Calculated properties

Q: What does DD-PBE0 on HSE06 geometries give for substitutional Ni on the Ti site in anatase (TiO2) (charge state -1, S = 1/2, approximately D_2d symmetry)?
A: The sum of Ni atomic spin populations is 0.87 electrons, the sum of O atomic spin populations is 0.07 electrons and the sum of Ti atomic spin populations is 0.06 electrons.